DFT results

compound & system & functional & remark & result \\
\hline
Ga vacancy near the pseudomorphic Al$_{0.5}$Ga$_{0.5}$N/GaN(0001) interface & 1.6 Å deep in GaN from interface 2, the N-polar (000$\bar{1}$) face of GaN in contact with Al$_{0.5}$Ga$_{0.5}$N, 4-fold N coordinated & TASK & one site in one model; the defect moves or rebonds away from this site; not converged with the cell's size; the same calculation in HSE06 missed its lab check & U_eff (q = +3) 1.01 eV \\
interstitial Cu near the a-HfO$_2$/a-InGaZn$_4$O$_7$ interface & d = 1.7 Å into a-InGaZn$_4$O$_7$ (interface 2), coordination 4 O for charge +3 and 3 O + 2 Zn for charge +1 & HSE06 & one site in one model; includes a wider rearrangement of the stack; the defect moves or rebonds away from this site; its depth differs with its charge & U_eff (q = +2) 1.87 eV \\
regular Ge-Ge bond near the Ge(001)/GeO$_2$ interface (nitrided GeO$_2$) & 1.1 Å into the Ge from interface 2, at a site bonded to 3 Ge + 1 N & TASK & one site in one model; its rebonding leaves an atom further out short of a bond; the same calculation in HSE06 missed its lab check & U_eff (q = +1) -1.60 eV \\
C_i near the Al$_2$O$_3$/4H-SiC(0001) interface & 0.5 Å into the amorphous Al$_2$O$_3$ from interface 2, the C face, (000$\bar{1}$), of 4H-SiC against Al$_2$O$_3$, bonded to 1 C + 3 Si at charge +2, bonded to 2 Al + 1 C + 1 Si at charge -4 & HISS & one site in one model; includes a wider rearrangement of the stack; involves a charge that breaks a bond of the interface's own; not converged with the cell's size; its depth differs with its charge; the same calculation in HSE06 missed its lab check & U_eff (q = 0) 1.35 eV \\
C_i near the SiO$_2$/4H-SiC(1$\bar{1}$00) interface & a-SiO$_2$, 0.6 Å from interface 2, bonding 1 O + 1 Si (charge +2) / 3 Si (charge -2) & r²SCAN & one site in one model; includes a wider rearrangement of the stack; the same calculation in HSE06 missed its lab check & U_eff (q = 0) 2.01 eV \\
N-vacancy defect near the interface between Al$_2$SiO$_5$ and GaN(0001) & 1.5 Å deep in GaN from interface 1, the Ga-polar (0001) face of GaN in contact with Al$_2$SiO$_5$, 4-fold Ga coordinated & r²SCAN & one site in one model; the defect moves or rebonds away from this site; the same calculation in HSE06 missed its lab check & U_eff (q = 0) -0.56 eV \\
an S vacancy near the interface of amorphous SiO2 on monolayer MoS2 & 1.5 Å into the monolayer MoS2 from interface 1, at a site bonded to 3 Mo & TASK & one site in one model; a nearby site is lower; a lower state of another sort isn't counted; includes a wider rearrangement of the stack; not converged with the cell's size; a broken-symmetry spin state; the same calculation in HSE06 missed its lab check & U_eff (q = -1) 0.70 eV \\
a Si vacancy near the interface of SiO2 on Si(111) & 8.0 Å into the Si from interface 1, at a site bonded to 4 Si & HSE06 & one site in one model; a nearby site is lower; a lower state of another sort isn't counted; this method missed its lab check & U_eff (q = 0) 0.88 eV; U_eff (q = -1) -0.04 eV \\
an As vacancy near the interface of pseudomorphic Al0.25Ga0.75As on GaAs(001) & 7.8 Å into the Al0.25Ga0.75As from interface 2, at a site bonded to 1 Al + 3 Ga & TASK & one site in one model; the same calculation in HSE06 missed its lab check & U_eff (q = +2) -0.39 eV; U_eff (q = +1) 1.10 eV; U_eff (q = 0) 0.02 eV \\
interstitial H near the interface of orthorhombic HfO2(100) on amorphous Al2O3 & 3.5 Å into the amorphous Al2O3 from interface 1, bonded to 1 O at charge +1, bonded to 2 Al at charge -1 & TASK & one site in one model; its depth differs with its charge; the same calculation in HSE06 missed its lab check & U_eff (q = 0) -3.61 eV \\
La on Hf's site near the interface of monoclinic HfO2(001) on amorphous SiO2 & in monoclinic HfO$_2$, 0.9 Å from interface 2, at a 7-O coordinated site & HISS & one site in one model; involves a charge at which the stack's own anions bond to each other; the same calculation in HSE06 missed its lab check & U_eff (q = 0) 0.03 eV \\
oxygen interstitial defect in amorphous In-Ga-Zn oxide of metal composition In:Ga:Zn = 2:1:1 & where at net charge 0 the defect is a peroxide dumbbell, its two O ends bound to In at 2.25/2.27/2.28 Å and 2.15/2.59 Å respectively & DD-PBE0 & a learned potential made the glass; not checked against measurements, and a related check on crystals missed; a single hole may be bound too weakly; one site in one model; a lower form of another sort isn't counted & effective correlation energy U -0.51 eV \\
interstitial H near the interface of Si3N4 on the polar faces of GaN & 2.5 Å into the GaN from interface 2, the N face, (000-1), of GaN against Si3N4, bonded to 1 N at charge +1, bonded to 2 Ga at charge -1 & HSE06 & one site in one model; the H stays a proton, with its electrons on the stack's own atoms; this method missed its lab check & U_eff (q = 0) -0.57 eV \\
interstitial hydrogen near the Al$_2$O$_3$/Si(001) heterointerface & 0.8 Å into the Si from interface 1, the upper (001) face of Si against Al2O3, bonded to 1 O at charge +1, bonded to 1 Si at charge -1 & r²SCAN & one site in one model; its rebonding leaves an atom further out short of a bond; its depth differs with its charge; the same calculation in HSE06 missed its lab check & U_eff (q = 0) -0.80 eV \\
interstitial In near the interface of amorphous Al2O3 on amorphous InGaZn4O7 & 0.7 Å into the amorphous InGaZn4O7 from interface 2, bonded to 5 O at charge +3, bonded to 5 O at charge +1 & HISS & one site in one model; includes a wider rearrangement of the stack; the defect moves or rebonds away from this site; not converged with the cell's size; the same calculation in HSE06 missed its lab check & U_eff (q = +2) -0.53 eV \\
In on the P sublattice near the interface of an In$_{0.5}$Ga$_{0.5}$As film pseudomorphic to InP(001) & interface 1, 8.1 Å into InP, 4×In coordination & HSE06 & one site in one model; this method missed its lab check & U_eff (q = 0) 0.33 eV; U_eff (q = -1) 0.41 eV \\
N replacing O near the interface of an amorphous Al$_2$O$_3$ layer on amorphous InGaZnO$_4$ & interface 2, depth 0.4 Å into a-Al$_2$O$_3$, CN(Al) = 2, CN(In) = 2 & HSE06 & one site in one model; includes a wider rearrangement of the stack; not converged with the cell's size; this method missed its lab check & U_eff (q = +2) 0.59 eV \\
Ge replacing In near the interface of an amorphous HfO$_2$ layer on amorphous In$_3$GaZn$_2$O$_8$ & 0.7 Å from interface 2 in a-In$_3$GaZn$_2$O$_8$, coordinated by 6 O & HISS & one site in one model; the same calculation in HSE06 missed its lab check & U_eff (q = 0) -1.09 eV \\
germanium vacancy near the interface of HfO$_2$/SiO$_2$ on Si$_{0.75}$Ge$_{0.25}$(001) coherently strained to Si & 1.7 Å into Si$_{0.75}$Ge$_{0.25}$ from interface 4, lower (001) face of Si$_{0.75}$Ge$_{0.25}$ against SiO$_2$, site bonded to 4 Si & r²SCAN & one site in one model; the defect moves or rebonds away from this site; includes a wider rearrangement of the stack; the same calculation in HSE06 missed its lab check & U_eff (q = 0) 2.08 eV; U_eff (q = -1) 0.02 eV \\
interstitial H near the interface of Hf0.5Zr0.5O2/SiO2 on Si(001) & 0.7 Å into the amorphous SiO2 from interface 1, the upper (001) face of Si against SiO2, bonded to 2 Si at charge +1, bonded to 1 Si at charge -1 & r²SCAN & one site in one model; its rebonding leaves an atom further out short of a bond; not converged with the cell's size; its depth differs with its charge; the same calculation in HSE06 missed its lab check & U_eff (q = 0) -0.12 eV \\